DFT results

a free-standing (111) film of 5 cation layers cut from polar orthorhombic (Pca21) Hf0.5Zr0.5O2, polar axis c, Hf and Zr in alternate planes, with 3 H2O taken up on each face per 45 Å² cell | one-shot HSE06 on r2SCAN+rVV10 orbitals and geometries (remark: not checked against measurements; sensitive to the arrangement of H; the k-mesh can miss a band edge) | ionization energy (IE) of the surface toward which the polarization points: 5.96 eV | IE of the P⁻ face: 7.75 eV | EA (positive polar face): 1.06 eV | depth of the conduction band minimum below the vacuum level of the negative polar face: 2.86 eV | calculated VBM–CBM gap (counting any surface states): 4.89 eV
C (space group Fd-3m), Pt on C's site, with the pure elements as reservoirs | hybrid DFT (HSE06) (remark: not converged with the cell's size; a hybrid suits this metal reservoir poorly; not checked against measurements) | formation energy (charge -1, Fermi level at VBM): 16.55 eV
slab model of the orthorhombic Pca21 HfO2 (101) surface (free-standing, 8 cation layers), polar c axis, +3% in-plane biaxial strain, unpassivated | r2SCAN+rVV10 (remark: not checked against measurements; includes the effect of the field from its faces' net charge; it may have no barrier to the lower form; only metastable) | half the slab's total excess 2D stress along the 5.17 Å lattice vector (tensile positive): -6.15 N/m | excess in-plane normal force per unit width per face perpendicular to the 5.17 Å cell edge (positive in tension): -2.77 N/m | unsigned excess shear stress τ per film face along the cell's 5.17 Å side: 0.31 N/m
V_Pd on the Pd-terminated (11-20) surface of Fe2P-type Pd2Si, ideal bulk truncation, energetically most favorable termination | r2SCAN + transition-state theory with r2SCAN vibrations (remark: this method missed its lab check on pure metals' adatoms; the vibrations may not be converged with the k-points; this ideal face wouldn't be stable in equilibrium; the crystal distorts easily, so it may depend on the cell; may be far off, as the crystal is nearly unstable) | log10 of the surface-defect hopping diffusivity in cm²/s at 300 °C, parallel to [001]: -13.8
amorphous In-Ga oxide (In:Ga = 1:1), 10 O atoms (those within 4 Å of the defect) at an O vacancy holding one H (charge -1; as H on metal; the missing O was bonded to 2 In and 1 Ga; nearest metals Ga at 1.7 Å, In at 2.3 Å, In at 2.4 Å, Ga at 3.1 Å and In at 3.2 Å) | DFT (r2SCAN) (remark: not checked against measurements; a learned potential made the glass; metals trap two of the electrons, and in HSE06 such forms are almost never as stable as charge +1; without the cell's charged background, about 0.2 eV higher per unit of positive charge) | average initial-state O 1s core-level binding energy shift relative to the same atoms in the defect-free structure: -0.06 eV
adsorbed HfCl4 on the O-terminated TiN(111) surface, where O fully occupies the next N layer and every third O carries one H, molecular adsorption, coverage 1.08 nm⁻² | vdW-DF2 (remark: an idealized termination) | shortest adsorbate–surface Hf–O distance: 2.08 Å
hydroxylated monoclinic ZrO2(-111), with 4.5 bridging OH per nm², reaction [C4H10O3P]H* + Hf(NMe2)4 → [C4H10O3P]Hf(NMe2)3* + HNMe2 (Hf(NMe2)4 = tetrakis(dimethylamido)hafnium) at a full inhibitor layer of butylphosphonic acid (bound by BuPO3H2 + OH* → PC4H10O3* + H2O; 4.5 per nm²), less one molecule per cell,, 1.33 nm² cell, gas at 10 Pa | transition-state theory on r2SCAN+rVV10 (remark: not checked against measurements; from a constrained structure, not a true saddle; the reference layer relaxed to a lower form; the top may be a constrained point on the way into the layer; with estimated vibrations) | log10(ν / s⁻¹) of the reaction out of the adsorbed state at 250 °C: 7.1 | common logarithm of the forward reaction rate coefficient (per second, from the adsorbed state) at 250 °C: 7.1 | log10 γ (γ = reaction probability per collision) at 250 °C: -5.1
adsorbate-free Ru (0001) facet, W atom (bonded to 6 C, and to 2 Ru of the surface) of intact adsorbed W(CO)6, surface coverage 0.99 nm⁻² | RPBE ΔSCF on r2SCAN+rVV10 geometries (remark: its lab check passed, but had no case like this; its calibration, in a metal, may not carry over; at best metastable, as a reacted form is lower; less sure for a transition metal in a compound) | binding energy of the W 4f7/2 photoemission line (zero at the Fermi level, calibrated using one measured line): 31.35 eV
reaction Rh(EtCp)(cod)(g) + 81/4 O2(g) → Rh(s) + 15 CO2(g) + 21/2 H2O(g), cod: 1,5-cyclooctadiene | ωB97M-V with measured sublimation enthalpies (remark: this method missed its lab check) | reaction enthalpy at 298 K: -87.37 eV
amorphous InGaZnO4 of low density (5.24 g/cm³), O atom (neighbours Ga at 2.05 Å (which has 5 O), In at 2.16 Å (5 O), In at 2.21 Å (4 O), In at 2.23 Å (5 O); 2.44 Å from the defect) at an O vacancy (charge 0; the missing O was bonded to 2 In and 1 Ga; nearest metals In at 2.4 Å, In at 2.5 Å, Ga at 3.1 Å, Ga at 3.4 Å and In at 3.5 Å) | LAK ΔSCF on r2SCAN geometries (remark: not checked against measurements; a learned potential made the glass) | ΔEB(O 1s) with respect to the pristine-film O average: 0.47 eV
Kr + Sr system (two neutral atoms in free space), lowest-energy state found, with respect to the isolated atoms | scalar-relativistic LDA (remark: not checked against measurements) | pair potential V(r) at r = 1.3 Å: 67.00 eV | pair potential V(r) at r = 1.4 Å: 47.36 eV | pair potential V(r) at r = 1.5 Å: 33.64 eV | pair potential V(r) at r = 1.6 Å: 23.97 eV | pair potential V(r) at r = 1.8 Å: 12.13 eV | pair potential V(r) at r = 2 Å: 6.049 eV
amorphous SiO2 surface with an OH density of 4.1 nm⁻², reaction O-H* + Ru(dmbd)(CO)3 → O-Ru(CO)3(dmbd·H)* (Ru(dmbd)(CO)3 = tricarbonyl(2,3-dimethylbutadiene)ruthenium) at a full inhibitor layer of acetic acid (bound by AcOH + OH* → C2H3O2* + H2O; 3.4 per nm²), less one molecule per cell,, surface cell area 1.45 nm² | ωB97M-V//r2SCAN+rVV10 (remark: not checked against measurements; one patch of a glass that a learned potential made; the slab has a lower form) | ETS − E(separated reactants): 0.69 eV | surface reaction barrier starting from the adsorbed state: 1.47 eV | ΔEr for forming the adsorbed products from the non-interacting reactants: -0.48 eV
3C-SiC (space group F-43m) doped with 3.0×10²¹ cm⁻³ N occupying 6.25% of the C sites, periodic charge-neutral doping, pristine r2SCAN lattice constants, SOC not included | LAK on r2SCAN geometries (remark: the same calculation in HSE06 missed its lab check; the Fermi level is uncertain) | Fermi level relative to the valence band maximum: 3.031 eV
gas-phase dissociative electron attachment e⁻ + MoCl4(OiPr) → MoCl3(OiPr)⁻ + Cl | PBE0-D3(BJ)//ωB97X-D3(BJ) (remark: not checked against measurements) | thermodynamic threshold (T = 0 K): 0.17 eV
aqueous cleavage of the Si-O bond of Si(CH2Cl)(OH)2-OSiH3 (a cluster model of a low-k film or a silane's monolayer) by F⁻, microsolvated by 3 extra waters, 1 mol/L etchant, associative route | PBE0-D3(BJ)/SMD//B3LYP-D4 (remark: this method missed its lab check; the change with temperature is unreliable) | lg(k/s⁻¹) per bond from Eyring theory at 80 °C and c(etchant) = 1 mol/L: 1.6
otherwise hydrogen-covered 4H-SiC(000-1), reaction H(g) + CH3* → CH2* + H2(g) (abstraction by a radical) at a surface C atom, adjacent C-H group, surface supercell of 0.98 nm² | HSE06-D3(BJ)//r2SCAN+rVV10 (remark: not checked against measurements) | precursor-state adsorption energy before reaction (negative = bound): -0.04 eV | reaction energy from separated reactants to separated products: -0.24 eV | reaction energy from separated reactants to adsorbed products, before desorption: -0.31 eV | desorption energy E_des (gaseous product): 0.07 eV
reaction Ir(EtCp)(cod)* → Ir(cyclo[CCH2CH2CHCHCH2CH2CH])(EtCp)* + H* on Ir(111) precovered with 3.7 NH per nm², 1.61 nm² cell, cod: 1,5-cyclooctadiene | harmonic transition-state theory on optB88-vdW//rev-vdW-DF2 (remark: the same calculation in rev-vdW-DF2 missed its lab check on clean surfaces' barriers; the search may have missed a lower arrangement of the layer; any barrier to entering the layer is left out; may be too fast, as any rise to the separated fragments isn't counted) | log10 of the reactive sticking probability at 300 °C, assuming no blocking by the layer: 0.0
Si(001)-(2×1)-H surface, reaction PH3(g) + H* → PH2* + H2(g) (exchange with a surface group; the two bonds swap partners) at a surface Ge atom next to Ge, 2.36 nm² supercell | transition-state theory on ωB97M-V//r2SCAN+rVV10 (remark: not checked against measurements) | lg(r/s⁻¹) per free surface site, gas → TS, 1 Torr, 400 °C: -14.3 | lg(r/s⁻¹) per free surface site, gas → TS, 1 Torr, 600 °C: -10.2 | lg(r/s⁻¹) per free surface site, gas → TS, 1 Torr, 800 °C: -7.7 | lg(r/s⁻¹) per free surface site, gas → TS, 1 Torr, 1000 °C: -5.8 | log10 of the rate coefficient in s⁻¹ for crossing the barrier out of the adsorbed state at 400 °C: -6.7 | log10 of the rate coefficient in s⁻¹ for crossing the barrier out of the adsorbed state at 600 °C: -2.4
a Si dangling bond (backed by three O) near the interface of SiO2 on the polar faces of 4H-SiC, 4.6 Å into the amorphous SiO2 from interface 1, the Si face, (0001), of 4H-SiC against SiO2, total charge 0, reaction: Si• + HF → Si-F + H | RPBE (remark: one path at one site in one model; the released atom ends up bonded, not free; an end point may not be fully relaxed; more than one step, with one saddle converged; not checked against measurements) | reverse barrier: 3.48 eV
bare Pnma-NiSi(010) (shortest cell edge along b), C atom (in C3H5O; bonded to O and C, and to Si and Ni of the surface) of reacted EtCOOH (split into C3H5O (on Ni and Si) and OH (on Si)), surface coverage 0.89 nm⁻² | RPBE ΔSCF on r2SCAN+rVV10 geometries (remark: its lab check passed, but had no case like this; the thin slab distorts; the surface is metastable, as it has a lower form; other products may be lower) | binding energy of the C 1s photoemission line (zero at the Fermi level, calibrated using one measured line): 284.28 eV
gas-phase reaction TiCl3(NHEt) → TiHCl3 + HN=CHMe | ωB97M(2)//PBE0-D3(BJ) (remark: not checked against measurements) | ΔH_298K for the reaction: 226.7 kJ mol⁻¹
AlH3(NMe3) adsorbed on bare RuAl(110), molecular adsorption, coverage 1.00 nm⁻² | r2SCAN+rVV10 (remark: partly dissociated, with a bond stretched by over 18%) | substrate deformation energy E_def,sub: 0.15 eV | adsorbate deformation energy: 1.54 eV | interaction energy between the distorted adsorbate and distorted surface: -5.81 eV | ΔEc,nl on adsorption (nonlocal dispersion term): -0.47 eV
wet-etch reaction in which liquid water breaks the Ge-Ge bond of germanium modeled as a GeH2F-GeH3 cluster, associative mechanism, in pure water, 3 extra water molecules treated explicitly | B3LYP-D4/C-PCM (remark: this method missed its lab check; ωB97M-V's barriers for Ge and SiGe are far above those from measured etch rates) | Gibbs energy change at 25 °C on going from the structure at the foot of the ωB97M-V barrier to the one at its top: 160.8 kJ mol⁻¹
amorphous In-Ga-O with In:Ga = 3:1, O atom (bonded to 3 In at 2.07 to 2.12 Å), pristine, quenched model 3 | HSE06 on r2SCAN geometries (remark: such values missed their lab check; a learned potential made the glass) | ¹⁷O quadrupole coupling constant (C_Q): 4.33 MHz